{"compound": "BaSrMgMoO6", "space_group": "F-43m, no. 216", "method": "r2SCAN meta-GGA", "formation energy [eV/atom]": -2.89}
{"compound": "CuCd2As2O8", "space_group": "P-1", "method": "DFT-LDA", "remark": "doubtful: it includes the strain energy of another functional's geometry", "formation energy [eV/atom]": -1.21}
{"compound": "AuBiOS", "space_group": "Cmme, no. 67", "method": "SCAN", "remark": "doubtful: it includes the strain energy of another functional's geometry", "formation energy [eV/atom]": -0.66}
{"compound": "Hg4MgSe4Te", "space_group": "Imm2, no. 44", "method": "r2SCAN+rVV10", "formation energy [eV/atom]": -0.41}
{"compound": "Ca2Br7Cl", "space_group": "P1, no. 1", "method": "r2SCAN meta-GGA", "formation energy [eV/atom]": -1.50}
{"compound": "HfZrTiTeS5", "space_group": "P1, no. 1", "method": "r2SCAN meta-GGA", "remark": "doubtful: it includes the strain energy of another functional's geometry", "formation energy [eV/atom]": -1.57}
{"compound": "WNb2Mo3", "space_group": "P4/mmm, no. 123", "method": "OFR2", "remark": "doubtful: it includes the strain energy of another functional's geometry", "formation energy [eV/atom]": -0.10}
{"compound": "CsK2ScP2O8", "space_group": "P-3m1, no. 164", "method": "r2SCAN meta-GGA", "formation energy [eV/atom]": -2.79}
{"compound": "MgZrRu4", "space_group": "F-43m, no. 216", "method": "optB88-vdW", "formation energy [eV/atom]": -0.17}
{"compound": "Ti2MoWGe4Si4", "space_group": "C222, no. 21", "method": "DFT (PBEsol)", "formation energy [eV/atom]": -0.40}
{"compound": "SrBeSbH", "space_group": "P3m1, no. 156", "method": "PET-MAD-S 1.6 (machine-learned potential)", "formation energy [eV/atom]": -0.74}
{"compound": "Ni2AuAg", "space_group": "Fm-3m", "method": "r2SCAN meta-GGA", "formation energy [eV/atom]": 0.21}
{"compound": "Ba2Sc2O5", "space_group": "P4/mmm, no. 123", "method": "DFT (PBEsol)", "formation energy [eV/atom]": -3.21}
{"compound": "TaPO5", "space_group": "P4/nmm, no. 129", "method": "r2SCAN+D3(BJ)", "remark": "doubtful: it includes the strain energy of another functional's geometry", "formation energy [eV/atom]": -2.81}
{"compound": "Li2BiSbTe4", "space_group": "P2/m, no. 10", "method": "r2SCAN+D3(BJ)", "formation energy [eV/atom]": -0.56}
{"compound": "potassium hexafluorozirconate", "space_group": "P-31m, no. 162", "method": "r2SCAN+D3(BJ)-ATM", "formation energy [eV/atom]": -3.67}
{"compound": "CsRbH4N2", "space_group": "Pm, no. 6", "method": "PBEsol+D3(BJ)", "remark": "doubtful: it includes the strain energy of another functional's geometry", "formation energy [eV/atom]": -0.46}
{"compound": "PbSnSeS", "space_group": "Pmm2, no. 25", "method": "DFT (PBEsol)", "formation energy [eV/atom]": -0.49}
{"compound": "Au3In", "space_group": "P63/mmc", "method": "PET-MAD-S 1.6 (machine-learned potential)", "formation energy [eV/atom]": -0.12}
{"compound": "KNa2Sb", "space_group": "Fm-3m, no. 225", "method": "HSE06 hybrid DFT", "formation energy [eV/atom]": -0.50}
{"compound": "BaSr3Pt4Ni4", "space_group": "Pmm2", "method": "r2SCAN meta-GGA", "formation energy [eV/atom]": -0.47}
{"compound": "YScB4", "space_group": "P6/mmm", "method": "HSE06 hybrid DFT", "formation energy [eV/atom]": -0.76}
{"compound": "YSc3S4", "space_group": "Pm-3m, no. 221", "method": "mBEEF", "formation energy [eV/atom]": -2.00}
{"compound": "YLuTi2N2O4", "space_group": "C2, no. 5", "method": "MACE-MPA-0 (machine-learned potential)", "formation energy [eV/atom]": -2.78}
{"compound": "SrCaAuBi", "space_group": "F-43m, no. 216", "method": "PET-OMAD-S (machine-learned potential)", "formation energy [eV/atom]": -0.83}
{"compound": "GaSb3SeTe5", "space_group": "Pm, no. 6", "method": "DFT-LDA", "remark": "doubtful: it includes the strain energy of another functional's geometry", "formation energy [eV/atom]": -0.14}
{"compound": "Rh3Zn", "space_group": "Pmmm", "method": "SevenNet-0 (machine-learned potential)", "formation energy [eV/atom]": -0.13}
{"compound": "NbRhPb", "space_group": "F-43m, no. 216", "method": "MS2", "remark": "doubtful: it includes the strain energy of another functional's geometry", "formation energy [eV/atom]": -0.22}
{"compound": "Zn3AsBr2Cl", "space_group": "Pm", "method": "DFT (PBEsol)", "formation energy [eV/atom]": -0.71}
{"compound": "RbNaO", "space_group": "F-43m, no. 216", "method": "SevenNet-0 (machine-learned potential)", "formation energy [eV/atom]": -0.95}
{"compound": "CaScAs", "space_group": "P4/nmm", "method": "WC", "formation energy [eV/atom]": -1.03}
{"compound": "MgSnPbTe3", "space_group": "Imm2", "method": "DFT-LDA", "remark": "doubtful: it includes the strain energy of another functional's geometry", "formation energy [eV/atom]": -0.47}